DFT results

formula  symmetry  case  theory  remark  result
beta-Ga2O3  -  defect pair of a Ga monovacancy and In replacing Ga, lowest formation energy configuration for each q  DD-r2SCAN  the supercell may bias an open shell's anisotropy; not checked against measurements  lowest principal elastic dipole moment at charge -2 and EF = Ev (positive sign: defect expands the lattice) -2.3 eV; elastic dipole tensor, middle principal component, q = -2, EF at VBM, positive if the defect expands the lattice 12.8 eV; maximum principal elastic dipole, charge -2, EF − E_VBM = 0 (positive for expansion) 17.0 eV
polar orthorhombic (Pca21) ZrO2 with Al on 6.25% of the cation sites and compensating vacancies on 1.56% of the O sites  -  (001) film, -3% biaxial strain, Zr30Al2O63 SQS cell, single domain, axis 1 = long axis, axis 3 ∥ P (fluorite reference)  LDA  not checked against measurements  piezoelectric tensor component e31 0.22 C/m²; piezoelectric tensor component e32 -1.77 C/m²; piezoelectric tensor component e15 0.17 C/m²; piezoelectric tensor component e24 1.16 C/m²
amorphous InGaZnO4 with 6.9 OH per nm²  -  etch step *Ga + *OH + HF(g) + H2O(g) → *Ga-F + H2O(g) + H2O(g) (HF turning OH into H2O, with H2O as the proton's relay, with its F going to Ga), 1.16 nm² cell  HSE06-D3(BJ)//r2SCAN+rVV10  not checked against measurements; no saddle was found; one patch of a glass that a learned potential made; the barrier from the intact adsorbed state is unknown; the surface is metastable, as it has a lower form  overall barrier height with desorption, max(Ej − Ei) for state j after state i 1.21 eV
the gas-phase dissociative electron attachment e⁻ + Se(SiH3)2 → Se(SiH3) + SiH3⁻  -  -  PBE0-D3(BJ)//ωB97X-D3(BJ)  not checked against measurements  minimum energy thermochemically required for the reaction at 0 K 1.90 eV
Y3GaC  Pm-3m  r2SCAN lattice parameters and atomic positions  r2SCAN with spin–orbit coupling + Boltzmann transport with a constant mean free path  not checked against measurements; its Fermi surface is small, so slight doping could change this greatly  orbital MR (B ⊥ I, Bλ = 100 T nm, three-axis average) 7.8 %; orbital MR (B ⊥ I, Bλ = 1000 T nm, three-axis average) 230 %; three-axis-averaged longitudinal orbital magnetoresistance at Bλ = 100 T·nm 1.6 %; three-axis-averaged longitudinal orbital magnetoresistance at Bλ = 1000 T·nm 11 %
transition state for diffusion of B into the Ru/Si-terminated CsCl-type RuSi(110) surface  -  B coverage 1.4 atoms/nm², between the most stable surface site and the most stable subsurface site up to 2.15 Å deep  rev-vdW-DF2  -  frozen-host vibration frequency of the boron atom for the softer of its two modes transverse to the path 390 cm^-1; B vib. freq. (fixed host, higher of 2 modes ⊥ to path) 695 cm^-1
heavily doped SiGe (F-43m) with 3.7% substitution of Ge by Bi ([Bi] = 8.7×10²⁰ cm⁻³)  -  non-SOC calculation, ordered alloy host at its undoped r2SCAN lattice constants, periodic neutral impurity array  HSE06 on r2SCAN geometries  not checked against measurements  electron Fermi energy (EF − Ec) from the unperturbed host band structure at the same carrier concentration 0.269 eV; DOS at the Fermi level in the rigid-band approximation (undoped host, same electron density) 5.2e+21 per eV per cm³
Tc + Au system (two neutral atoms in free space)  -  lowest state found, φ defined by V(r) = (Z_1Z_2e²/4πε_0r)φ(r)  scalar-relativistic r2SCAN  not checked against measurements; r2SCAN's free Tc atom has a configuration that isn't the lowest in CCSD(T)  screening function of the repulsive pair potential at 1.1 Å 0.00362; screening function of the repulsive pair potential at 1.2 Å 0.00249; screening function of the repulsive pair potential at 1.3 Å 0.00171; screening function of the repulsive pair potential at 1.4 Å 0.00118; screening function of the repulsive pair potential at 1.5 Å 0.000808; screening function of the repulsive pair potential at 1.6 Å 0.000529
wurtzite ZnO doped with 25% Cd on the cation sites  -  (0001) film, -2% biaxial strain, one Zn36Cd12O48 SQS, single-domain  r2SCAN+rVV10  not checked against measurements  piezoelectric tensor component e33 1.19 C/m²; piezoelectric tensor component e31 -0.81 C/m²; piezoelectric tensor component e15 -0.64 C/m²; e31,eff of a substrate-clamped thin film -1.45 C/m²
lanthanum and tantalum co-doped HfO2, monoclinic P21/c polymorph, 6.25% and 6.25% of cation sites respectively  -  polar-phase (001) in-plane lattice, ε∥ = +2%, this phase in its lowest-energy epitaxial orientation, single quasirandom Hf28La2Ta2O64 supercell  r2SCAN+rVV10  -  cell volume per cation 35.14 Å3; in-plane film stress, averaged over the two in-plane directions (tensile > 0) 0.0 GPa
gaseous TaHCl3⁻  -  triplet, anion of: trichlorohydridotantalum  ωB97X-D3(BJ)  -  ZPVE 0.223 eV; harmonic wavenumber of the lowest-frequency vibration 51 cm^-1; highest ν_harm 1767 cm^-1
hcp Ru(10-10) under a thin melt-quenched RuO2 layer  -  layer of 42 atoms per nm², mean of 2 samples, cut with its top layer 0.78 Å above the next, 92 Å² surface cell  r²SCAN  not checked against measurements; a learned potential made the layer  share of surface-reflected electrons that conserve k∥ 0.35; interband reflection fraction for electrons 0.58
(110)-oriented Si surface capped with H atoms  -  reaction GeH3SiH3(g) + H* → SiH3* + GeH4(g) (exchange with a surface group; the molecule's Si atom gives one of its own H atoms to the leaving group, and takes the surface's) at a surface Si atom, cell area 1.25 nm²  HSE06-D3(BJ)//r2SCAN+rVV10 with a ωB97M-V cluster correction  not checked against measurements  energy change on reactant adsorption (adsorbed minus separated) -0.32 eV; E_rxn (non-interacting reactants to non-interacting products) -0.11 eV; ΔE (separated reactants → adsorbed products, before desorption) -0.31 eV; desorption energy of the gas-phase product 0.20 eV
Hf dopant on the Zr site at the 180° (100) domain wall in orthorhombic Pca2_1 ZrO2  -  with the tetragonal pattern reversed and the polar layers in register, charge 0, defect at (0, 0, 0) of the non-polar parent's cell, one defect per 51 Å² of wall  PBEsol on r2SCAN+rVV10 geometries  not checked against measurements  trapping energy of the defect at the domain wall, positive if attractive 0.003 eV; energy difference between the two domains (absolute value) 0.000 eV
Ru_6 cluster on α-Al2O3(0001) hydroxylated with 15.3 bridging OH per nm²  -  best structure from the search, no reaction with the substrate  rev-vdW-DF2  the same calculation in r2SCAN+rVV10 missed its lab check  energy per atom relative to the bulk metal 2.86 eV; cohesive energy per atom of the adsorbed cluster, including its bonding to the surface, vs. free atoms (positive = bound) 4.30 eV; dissociation energy into adsorbed 4-atom and 2-atom clusters 5.48 eV; dissociation energy into adsorbed 3-atom and 3-atom clusters 6.95 eV
an isolated pair of neutral Co and Os atoms  -  lowest electronic state found, relative to the separate atoms  scalar-relativistic LDA  not checked against measurements  interatomic potential at 0.8 Å 396.2 eV; interatomic potential at 0.9 Å 226.8 eV
substitutional F at the O site in a-InGaZnO with In:Ga:Zn = 4:1:1  -  threefold O site in the pristine host with Ga at 1.82 Å and In at 2.11 and 2.17 Å, EF = EC, ½F2 and ½O2 as references  HSE06  a learned potential made the glass; not checked against measurements; one site in one model  formation energy in charge state +1 -1.33 eV; formation energy in charge state -1 1.66 eV
hydrogenated amorphous silicon nitride (SiN:H) with 20% H (modelled as Si44N62H26)  -  one Ar atom, at one cell's lowest site, centred 3.26 Å from the nearest atom of the undisturbed glass, closest contact Ar to H 3.26 Å  r2SCAN on r2SCAN+rVV10 geometries  not checked against measurements; the glass is a bond-switching model  E(host + dissolved gas) − E(host) − E(free gas) -0.10 eV
dissociation of CrCl3 into CrCl2 and Cl in the gas phase  -  -  CCSD(T)//ωB97X-D3(BJ)  not checked against measurements; some of this molecule's thresholds have a large triples correction  BDE(0 K) 2.93 eV
MoSi2  I4/mmm  C11b-type, under equal biaxial tensile strains in (100), zero stress normal to the plane  r²SCAN  -  strain along the plane normal under 0.8% biaxial strain -0.4 %; strain along the plane normal under 2% biaxial strain -0.9 %; strain along the plane normal under 4% biaxial strain -1.8 %; strain along the plane normal under 6% biaxial strain -2.6 %; strain along the plane normal under 8% biaxial strain -3.4 %
H-covered Si(001)-2×1, with one Sn atom in the nearest like top site that isn't bonded to the site  -  reaction H* + H* → H2(g) (recombinative desorption) at neighbouring atoms of two dimers in one row (Si-H and Si-H), 2.36 nm² cell  transition-state theory on RPBE//r2SCAN+rVV10  r2SCAN+rVV10 missed its lab check on barriers  log10 of the rate constant in s⁻¹ at 400 °C -1.4; log10 of the rate constant in s⁻¹ at 600 °C 2.2; log10 of the rate constant in s⁻¹ at 800 °C 4.4; log10 of the rate constant in s⁻¹ at 1000 °C 6.0
oxygen-deficient Hf0.75Zr0.25O2 in the antipolar Pbca phase, with 3.12% of oxygen sites empty and no charge compensation  -  fully relaxed Hf24Zr8O62 supercell, one special quasi-random structure  LDA  not checked against measurements  energy referenced to the polar Pca21 structure -19.6 meV per formula unit
the gas-phase reaction Ag(hfac)(C2H4) → Ag(hfac) + C2H4  -  hfac: hexafluoroacetylacetonato  a collision-limit estimate on PBE0-D3(BJ)  not checked against measurements  log10 of the upper-bound first-order rate constant (s⁻¹) in the high-pressure limit at 200 °C 5.2; log10 of the upper-bound first-order rate constant (s⁻¹) in the high-pressure limit at 300 °C 7.5; log10 of the upper-bound first-order rate constant (s⁻¹) in the high-pressure limit at 400 °C 9.0
I2 stacking fault on (0001) in a random wurtzite Ga0.917In0.083N alloy  -  in the absence of segregation  r²SCAN  this method missed its lab check  γSF 53.0 mJ/m²